Calculated properties

compound; symmetry; case; functional; remark; principal ⁵¹V hyperfine coupling constant of smallest magnitude [MHz]; ⁵¹V principal hyperfine parameter A_ii of intermediate magnitude [MHz]; A(⁵¹V) principal value (largest in magnitude) [MHz]; core part of the ⁵¹V Fermi-contact hyperfine constant A_FC [MHz]
alpha-Al2O3; R-3c; vanadium (V, which isn't a vacancy) on Al's site, charge -1, spin 3/2, about C3 symmetry, nucleus: V with 6 O at 2.03 to 2.08 Å, part of the defect and with the most spin; DFT-HSE06; "transition-metal guests' couplings missed their lab check; the orbital term is left out, and may be large"; -129; -132; -132; -224